ZrPt$_{6}$Zn$_{5}$ (010) (space group Cmmm, no. 65), 12.0 Å film / vdW-DF2 (remark: doubtful: it includes the strain energy of another functional's geometry) / surface energy 0.8 J/m2
Rh2AgGa2 (space group P4/mbm), (100) surface, 14.2 Å film / DFT-LDA (remark: doubtful: it includes the strain energy of another functional's geometry) / surface energy 2.0 J/m2
LaAlWO$_{6}$ (11$\bar{2}$0) (space group P312, no. 149), 10.1 Å film / SCAN+rVV10 (remark: doubtful: it includes the strain energy of another functional's geometry) / surface energy 1.3 J/m2
Al$_{2}$NP (11$\bar{2}$0) (space group R3m, no. 160), 8.7 Å film / DFT-LDA (remark: doubtful: it includes the strain energy of another functional's geometry) / surface energy 0.6 J/m2
TiW3 (space group R-3m), (0001) surface, 4.6 Å film / r²SCAN+rVV10+SOC / surface energy 3.8 J/m2
In$_{5}$NP$_{2}$As$_{2}$ (010) (space group Cm, no. 8), 4.1 Å film / r2SCAN meta-GGA / surface energy 0.5 J/m2
WRh$_{2}$ (010) (space group Pnma, no. 62), 6.5 Å film / WC (remark: doubtful: it includes the strain energy of another functional's geometry) / surface energy 3.0 J/m2
CaMg$_{2}$Cu$_{2}$ (001) (space group C2/m, no. 12), 10.0 Å film / DFT (PBEsol) / surface energy 0.9 J/m2
ZrNiAuAl (10$\bar{1}$0) (space group P$\bar{3}$m1, no. 164), 11.0 Å film / HISS+SOC (remark: doubtful: it includes the strain energy of another functional's geometry) / surface energy 2.3 J/m2
Ag$_{5}$Se (10$\bar{1}$0) (space group P$\bar{6}$2m, no. 189), 8.7 Å film / rMS-RPBEl (remark: doubtful: it includes the strain energy of another functional's geometry) / surface energy 0.5 J/m2
TiTe$_{4}$ (110) (space group P4/mcc, no. 124), 18.2 Å film / DFT-LDA (remark: doubtful: it includes the strain energy of another functional's geometry) / surface energy 0.3 J/m2
ScNbO$_{4}$ (010) (space group C2/c, no. 15), 10.5 Å film / r2SCAN meta-GGA (remark: doubtful: the cells may differ in a second way, such as a distortion that only some of them made, so their differences needn't come from the stated change) / surface energy 1.1 J/m2
YRh2Ga2 (space group P4/nmm), (100) surface, 8.4 Å film / PET-OMAD-S (machine-learned potential) / surface energy 1.4 J/m2
Zr$_{2}$Ti$_{2}$VN$_{5}$ (110) (space group I4mm, no. 107), 4.4 Å film / r2SCAN meta-GGA / surface energy 1.4 J/m2
Ti$_{4}$CuBi$_{2}$ (101) (space group I4/mcm, no. 140), 8.7 Å film / HISS (remark: doubtful: it includes the strain energy of another functional's geometry) / surface energy 1.4 J/m2
famatinite-type In$_{0.25}$Ga$_{0.75}$N (100), 6.9 Å film / HSE06 hybrid DFT / surface energy 2.5 J/m2
Bi$_{2}$Si$_{2}$O$_{7}$ (110) (space group C2/m, no. 12), 11.1 Å film / SG4 (remark: doubtful: it includes the strain energy of another functional's geometry) / surface energy 0.6 J/m2
RbLi2F3 (space group I4/mmm), (100) surface, 9.6 Å film / HSE06 hybrid DFT / surface energy 0.4 J/m2
Sc$_{4}$Ga$_{2}$O (100) (space group I4/mmm, no. 139), 10.4 Å film / r²SCAN+D3(BJ)-ATM / surface energy 1.6 J/m2
La$_{4}$Pd$_{2}$Ag$_{5}$ (100) (space group P2/m, no. 10), 14.8 Å film / r²SCAN+SOC (remark: doubtful: it includes the strain energy of another functional's geometry) / surface energy 0.9 J/m2
BiAs3Se6 (space group P21/m), (010) surface, 7.7 Å film / r2SCAN meta-GGA (remark: doubtful: it includes the strain energy of another functional's geometry) / surface energy 0.2 J/m2
Pd$_{8}$AuSn$_{6}$ (10$\bar{1}$1) (space group R$\bar{3}$, no. 148), 12.4 Å film / BEEF-vdW (remark: doubtful: it includes the strain energy of another functional's geometry) / surface energy 0.9 J/m2
ZrSnO$_{4}$ (110) (space group C2/c, no. 15), 9.2 Å film / HISS (remark: doubtful: it includes the strain energy of another functional's geometry) / surface energy 1.4 J/m2
Cu$_{8}$Al (110) (space group I4/mmm, no. 139), 10.8 Å film / PET-OMat-S (machine-learned potential) / surface energy 1.6 J/m2
IrSi (100) (space group P2$_{1}$/c, no. 14), 4.2 Å film / optPBE-vdW / surface energy 1.6 J/m2
Bi$_{3}$SbTe$_{6}$ (010) (space group P2$_{1}$/m, no. 11), 8.6 Å film / HSE06 hybrid DFT (remark: doubtful: it includes the strain energy of another functional's geometry) / surface energy 0.2 J/m2
hexagonal LaBr$_{3}$ (0001), 20.0 Å film / DFT (PBEsol) / surface energy 0.3 J/m2
ordered PdTeSe$_{0.5}$S$_{0.5}$ (100) (space group P2$_{1}$, no. 4), 18.3 Å film / r2SCAN meta-GGA (remark: doubtful: it includes the strain energy of another functional's geometry) / surface energy 0.3 J/m2
Sr8N4O (space group F-43m), (001) surface, 10.8 Å film / DFT-LDA (remark: doubtful: it includes the strain energy of another functional's geometry) / surface energy 0.5 J/m2
Zr2ZnSi (space group Amm2), (010) surface, 9.5 Å film / rev-vdW-DF2 (remark: doubtful: it includes the strain energy of another functional's geometry) / surface energy 2.3 J/m2
TaNi (001) (space group P4/nmm, no. 129), 17.3 Å film / WC (remark: doubtful: it includes the strain energy of another functional's geometry) / surface energy 3.8 J/m2
Hf$_{4}$NO (110) (space group P2$_{1}$/c, no. 14), 9.3 Å film / mBEEF (remark: doubtful: it includes the strain energy of another functional's geometry) / surface energy 2.1 J/m2